{"formula": "In3GaN4", "sg": "P3m1, No. 156", "case": "-1.6% strain applied along the [0001] axis", "xc": "DFT-PBE", "mean ε_trans [%]": 0.436}
{"formula": "BaSiO3", "sg": "Amm2, No. 38", "xc": "AM05", "ΔEf [eV per atom]": -2.68, "experiment": "BaSiO3 (orthorhombic, P212121): formation enthalpy -1608 kJ/mol"}
{"formula": "Cs4BiNbCl12", "sg": "R-3m, No. 166", "xc": "HSE06@PBE", "calculated min. direct gap [eV]": 1.929}
{"formula": "RuIr2NbO8", "sg": "Cmm2, No. 35", "case": "-1.6% strain applied along the [001] axis", "xc": "DFT-PBE", "net spin moment [μB/atom]": 0.00}
{"formula": "Si5C2Ge2Sn", "sg": "R3m", "xc": "DFT-r2SCAN", "density of states within about 0.2 eV of the Fermi energy [states/eV per atom]": 0.207}
{"formula": "Co7Zn6Ge2", "sg": "Fd-3m, No. 227", "xc": "DFT-PBE", "largest atomic spin magnetic moment [μB]": 0.530}
{"formula": "AsNbO4", "sg": "Pna21, No. 33", "xc": "HSE06@PBE", "calculated electronic band gap [eV]": 4.46}
{"formula": "Hf5S7Se3", "sg": "P3m1", "xc": "r²SCAN+D3(BJ)", "remark": "doubtful: it includes the strain energy of another functional's geometry", "ΔEf [eV per atom]": -1.78}
{"formula": "HfBrCl", "sg": "P4/nmm, No. 129", "xc": "PET-OMat-S (machine-learned potential)", "lowest optical-branch frequency at the BZ center (negative for an imaginary mode) [cm⁻¹]": 96.05}
{"formula": "B2O3", "sg": "R-3c, No. 167", "xc": "rev-vdW-DF2", "electron effective mass [m₀]": 0.68}
{"formula": "WMo2", "sg": "P-3m1", "xc": "MACE-MPA-0 (machine-learned potential)", "volume [Å3/atom]": 16.3}
{"formula": "LuTaO4", "sg": "P-4m2, No. 115", "case": "at p = 4.5 GPa", "xc": "DFT-PBE", "calculated min. direct gap [eV]": 2.721}